Computed values

Task: estimate the DFT (r2SCAN) result for tetragonal InY3As3 (P4/nmm).
Answer: volume 24.9 Å³/atom

Q: What does DFT (r2SCAN) give for orthorhombic CoTaAs (Pnma)?
A: The volume is 13.8 Å³/atom.

Task: estimate the hybrid DFT (HSE06) result for SrGa12O19 (P63mc).
Answer: calculated minimum direct energy gap 3.98 eV

Q: What does DFT (r2SCAN) give for orthorhombic Al8Fe2CaSi2 (010) (Cmcm) (no spin)?
A: The electron work function is 4.57 eV.